Calculated properties

Q: What does PBEsol give for Hf2Zr3NbN6 in P3m1, no. 156?
A: The density of states within about 0.4 eV of the Fermi energy is 0.285 states/eV per atom.

Task: estimate the PBEsol result for YReSi in P4/nmm, no. 129 (at the lattice parameters of YMnSi).
Answer: density of states within about 0.2 eV of the Fermi energy 0.788 states/eV per atom